First-principles data

formula; case; theory; remark; result
SiO2/4H-SiC(1-100) stack; "interstitial H (charge -1; 1.7 Å into the 4H-SiC from the interface; nearest its centre are H at 0.0 Å, C at 1.1 Å and Si at 2.0 Å) in a stack"; PBEsol on HSE06 geometries; "atoms' shifts narrowly missed their lab check; one small model of the interface"; "initial-state C 1s binding-energy shift caused by the defect (one atom 3.4 Å from the defect's centre) -0.41 eV; initial-state O 1s binding-energy shift caused by the defect (one atom 3.5 Å from the defect's centre, the lower in value of 2 sorts there) -3.74 eV; initial-state O 1s binding-energy shift caused by the defect (one atom 3.5 Å from the defect's centre, the higher in value of 2 sorts there) -0.55 eV; initial-state C 1s binding-energy shift caused by the defect (one atom 3.5 Å from the defect's centre) -0.78 eV"
SiH3Cl on Si-terminated tetragonal WSi2(112) with 9.6 preadsorbed Si atoms/nm²; 1.24 nm² cell; rev-vdW-DF2; this method missed its lab check on clean surfaces; "adsorption energy (negative if bound) -0.57 eV; change in adsorption energy from the clean surface (positive if weaker) -0.24 eV"
Si; chromium interstitial defect neighboring a substitutional zinc atom, charge 0, spin 2, about Cs symmetry, nucleus: Si with 4 Si at 2.33 to 2.36 Å, 4.86 Å from the atom with the most spin, mean of 2 alike; PBEsol on HSE06 geometries; the isotropic part lacks core polarization; "isotropic ²⁹Si hyperfine coupling a -8.59 MHz; axial ²⁹Si hyperfine coupling b (A∥ = a + 2b) -0.61 MHz"
gas-phase dissociative ionization e⁻ + TeH(OtBu) → Te(OtBu)⁺ + H + 2 e⁻; -; CCSD(T)//ωB97X-D3(BJ); not checked against measurements; thermochemical threshold energy at 0 K 10.54 eV